DFT results

Ag<sub>3</sub>PS<sub>4</sub> (space group Pmn2<sub>1</sub>, #31)
functional: SCAN+rVV10
remark: doubtful: it includes the strain energy of another functional's geometry
formation energy: -0.3 eV per atom

NbCoP (space group Pnma, #62), (010) slab, 5.4 Å film
functional: HSE
remark: doubtful: it includes the strain energy of another functional's geometry
surface energy: 2.8 J/m²